First-principles data

Compound, Space group, Theory, Remark, Magnetic moment [μB/atom]
NdScO₃, "Pnma, No. 62", r²SCAN, 4f moments left out, 0.00
TiGeSi, Fdd2, r²SCAN, -, 0.00
alpha-ZnP₂O₆, -, r²SCAN+rVV10, -, 0.00
CaLaAlO₄, "I4mm, No. 107", HSE06, -, 0.00
Y₃NiAlS₇, "P6₃, No. 173", r²SCAN, -, 0.00
La₂Ni₂Ge, "Immm, No. 71", r²SCAN, -, 0.00
Cu₂HgBr₄, "I4̄2m, No. 121", r²SCAN+rVV10, -, 0.00
HgCdSeS, Cc, r²SCAN+rVV10, -, 0.00
RbSi₂O₄(OH), "C2/m, No. 12", r²SCAN, -, 0.00
MgIn8, I4/mmm, r²SCAN, -, 0.00
Ti₃O₅, "C2/m, No. 12", r²SCAN, -, 0.00
FeVTe₃, "P2₁/m, No. 11", r²SCAN+rVV10, -, 0.00
AlTe, "Fm3̄m, No. 225", vdW-DF-cx, -, 0.00
Zn₂HfO₄, "C2/m, No. 12", r²SCAN+rVV10, -, 0.00
HoFeAl₅, "P4/mmm, No. 123", r²SCAN, 4f moments left out, 0.00
Sb2SeS2, Pnma, r²SCAN+rVV10, -, 0.00
YB₅O₉, "P2₁/c, No. 14", r²SCAN, -, 0.00
TiPdSi, Pnma, r²SCAN, -, 0.00
LiSrGaN₂, "C2/m, No. 12", r²SCAN, -, 0.00
VFeCo₄Ga₂, "P4/mmm, No. 123", r²SCAN, -, 0.00
LiHgAsO4, I-4, r²SCAN, -, 0.00
Na2LiMg(CO3)(PO4), P21/m, r²SCAN+U, -, 0.00
As₄Se₄, "P2₁/c, No. 14", HSE06+D3, -, 0.00
Ni₂RhP, "I4̄2m, No. 121", r²SCAN, -, 0.00